Crystal & Space group & Case & Method & Remark & Result \\
\hline
bare amorphous Al2O3 & - & surface O atom (bonded to 3 Al; 3.2 Å below the adsorbate-free surface's top heavy atom) beside reacted EtOH (split into C2H5O (on Al) and H (on O)), coverage 0.90 per nm² & r²SCAN on r²SCAN+rVV10 geometries & one small patch, and a learned potential made the glass; other products may be lower & initial-state Bader charge of O (no core hole) -1.68 e; QTAIM charge of O in the presence of the core hole, including the hole's charge -0.97 e \\
monoclinic ZrO$_2$ & P2$_1$/c, #14 & Mo on the Zr site, minimum-energy configuration at every charge state & DD-r²SCAN & not checked against measurements & relaxation volume ΔV$_{rel}$ of the +1 charge state, Fermi energy at the valence band edge -5.6 Å^3; defect relaxation volume in charge state +1 at E$_F$ = E$_{CBM}$ -5.3 Å^3 \\
amorphous InZnO_x (In/Zn = 1/1) & - & Zn atom (bonded to 4 O; 3.54 Å from the defect) (the higher in coupling of 2 such) at an O vacancy (charge +2; the missing O was bonded to 1 In and 2 Zn; nearest metals Zn at 2.0 Å, In at 2.1 Å, Zn at 2.4 Å, Zn at 3.4 Å and Zn at 3.4 Å) & LAK on r²SCAN geometries & such values missed their lab check; a learned potential made the glass; includes a lasting rearrangement of the glass & ⁶⁷Zn C_Q 21.8 MHz \\
Se-doped In$_2$O$_3$ (Ia-3, 9.5×10²⁰ cm⁻³, 3.12% of In sites substituted) & - & dopants: neutral and periodic, site neighbors: 6 O, lattice: undoped r2SCAN, site symmetry: 1, SOC: off & HSE06 on r²SCAN geometries & not checked against measurements; another form is close in energy, and other methods may prefer it; one dopant per cell can't show mixed charge states & number of delocalised electrons contributed per dopant 1 \\